First-principles data

Compound & Space group & Functional & Remark & Energy relative to the I41/amd ordering [meV atom⁻¹] \\
\hline
LiSbSe2 & Pmmm, orthorhombic & DFT (LDA) & doubtful: it includes the strain energy of another functional's geometry & 49.80 \\